First-principles data

Formula & System & Functional & Remark & Result \\
\hline
clean (100) surface of silicon with p(2×2) ordering of buckled dimers & surface Si atom (bonded to 3 Si, and to F of the adsorbate; 0.3 Å below the adsorbate-free surface's top heavy atom; one of 3 alike) beside reacted SF6 (split into F3S (on Si) and 3 × F (on Si)), coverage 0.85 per nm² & PBEsol ΔSCF on r²SCAN+rVV10 geometries & its lab check passed, but had no case like this; other products may be lower & core-level Si 2p3/2 binding energy (from the vacuum level of the adsorbate-free surface, calibrated to one measured line) 105.42 eV; core-level Si 2p3/2 binding-energy shift (relative to the substrate's own line) 1.08 eV \\
amorphous SiO2 with 4.1 OH per nm² & Si atom (in C8H11O2Si; bonded to 2 O and C, and to O of the surface) of the adsorbed product of the step O-H* + SiPh(OMe)3 → O-SiPh(OMe)2* + MeOH, coverage 0.69 per nm² & PBEsol ΔSCF on r²SCAN+rVV10 geometries & its lab check passed, but had no case like this; one small patch, and a learned potential made the glass; the surface is metastable, as it has a lower form; the product may have lower forms & core-level Si 2p3/2 binding energy (from the vacuum level of the adsorbate-free surface, calibrated to one measured line) 107.64 eV; core-level Si 2p3/2 binding-energy shift (relative to the substrate's own line) -0.95 eV \\
pristine NiSi(010) in the Pnma setting with b as the smallest lattice parameter & surface Si atom (bonded to 4 Ni and Si, and to Mo of the adsorbate; level with the adsorbate-free surface's top heavy atom) beside reacted Mo(CO)6 (split into C5MoO5 (on Ni and Si) and CO (on Ni)), coverage 0.89 per nm² & PBEsol ΔSCF on r²SCAN+rVV10 geometries & its lab check passed, but had no case like this; the thin slab distorts; the surface is metastable, as it has a lower form; other products may be lower & core-level Si 2p3/2 binding energy (from the Fermi level, calibrated to one measured line) 99.57 eV; core-level Si 2p3/2 binding-energy shift (relative to the substrate's own line) -0.20 eV \\
CoSi$_{2}$(111) (bare, Si-Co-Si termination) & surface Si atom (bonded to 3 Co and 3 Si, and to N of the adsorbate; 0.1 Å below the adsorbate-free surface's top heavy atom) beside intact adsorbed pyridine, coverage 0.91 per nm² & PBEsol ΔSCF on r²SCAN+rVV10 geometries & its lab check passed, but had no case like this & core-level Si 2p3/2 binding energy (from the Fermi level, calibrated to one measured line) 99.67 eV; core-level Si 2p3/2 binding-energy shift (relative to the substrate's own line) 0.09 eV \\